{"compound": "monoclinic Cd3 Cl1 I2 Sb1", "space_group": "Pm, #6", "system": "Se_I (2-fold site), 1 in 8", "method": "HSE06", "calculated largest gap near EF [eV]": 1.024, "calculated gap between the highest occupied and lowest unoccupied levels [eV]": 0.000}
{"compound": "tetragonal aluminum titanium tantalum oxide (AlTiTaO₆)", "space_group": "P4₂nm, #102", "system": "Ta_Al⁰, 36-atom cell", "method": "TM", "calculated largest gap near EF [eV]": 2.303, "calculated gap between the highest occupied and lowest unoccupied levels [eV]": 0.000}